1. LaInN2 [R-3m]: DFT (r2SCAN) compression modulus 146 GPa
2. monoclinic AgLiO₄SiZn [Pc]: DFT (r2SCAN) electronic part of the relative permittivity at the r²SCAN level 3.43
3. Fe5Si2B [I4/mcm]: DFT (r2SCAN) maximum magnetic moment on an individual atom 2.34 μ_B, μ_0M_s 0.00 T, unsigned degree of spin polarisation at E_F 0.00 %, min(E_non-FM) − E_FM -5 meV per magnetic atom
4. Zr5Pt2In4 [Cmmm]: DFT (r2SCAN) mass per unit volume 9.41 g/cc, energy relative to competing phases 80 meV per atom, cohesion energy 5.13 eV atom⁻¹, DOS at the Fermi level 0.61 per eV per atom